Compound; Symmetry; Case; Theory; Remark; Result
ordered Ga0.75Al0.25Te0.125Se0.875; P3m1, #156; -0.5% isotropic strain within the (10-10) plane; DFT-LDA; -; hole effective mass (harmonic mean over directions) 0.263 mₑ
Hf3SSe5; R3, #146; -0.5% isotropic strain within the (0001) plane; SCAN; -; hole effective mass (harmonic mean over directions) 0.284 mₑ
RbH8AlN4; P4/n; -; DFT (PBE); doubtful; hole effective mass (harmonic mean over directions) 5.715 mₑ
ordered K0.5Li0.5NbO3; R3, #146; -2% isotropic strain within the (0001) plane; DFT (PBE); doubtful; hole effective mass (harmonic mean over directions) 3.211 mₑ
ordered Al0.75Ga0.25Sb0.5As0.5; Cmm2, #35; +2.4% isotropic strain within the (001) plane; DFT-LDA; -; "hole effective mass (harmonic mean over directions) 0.122 mₑ; E(ε) − E(0) 8.739 meV/atom; mean in-plane stress σ∥ (positive = tensile) 2.248 GPa"
ordered Si0.5Ge0.5; C2/m, #12; +0.75% isotropic strain within the (100) plane; DFT (PBE); -; "hole effective mass (harmonic mean over directions) 0.123 mₑ; E(ε) − E(0) 1.312 meV/atom; mean in-plane stress σ∥ (positive = tensile) 1.266 GPa"
PbAl2S4; Cccm, #66; +2% isotropic strain within the (001) plane; DFT (PBE); -; hole effective mass (harmonic mean over directions) 0.832 mₑ
PbGe2SiO8; C2; +1% uniaxial strain along [100]; DFT (PBE); doubtful; hole effective mass (harmonic mean over directions) 4.413 mₑ
Mg2ZnCdO4; P-4m2; -2% uniaxial strain along [110]; RPBE; -; "hole effective mass (harmonic mean over directions) 0.717 mₑ; E(ε) − E(0) 0.881 meV/atom; axial stress under uniaxial loading (tensile positive) -0.988 GPa"
ordered W0.5Mo0.5S1.5Se0.5; P3m1, #156; +1.2% isotropic strain within the (0001) plane; LAK; -; hole effective mass (harmonic mean over directions) 0.670 mₑ
Cu2CdSiSe4; I-4, #82; -1.2% isotropic strain within the (001) plane; DFT (PBEsol); -; "hole effective mass (harmonic mean over directions) 0.159 mₑ; E(ε) − E(0) 1.463 meV/atom; mean in-plane stress σ∥ (positive = tensile) -0.851 GPa"
chalcopyrite ZnSiAs2; I-42d; -3% biaxial strain in the (100) plane, other dimensions held; PBEsol+U; -; "hole effective mass (harmonic mean over directions) 0.185 mₑ; E(ε) − E(0) 22.20 meV/atom; mean in-plane stress σ∥ (positive = tensile) -5.867 GPa"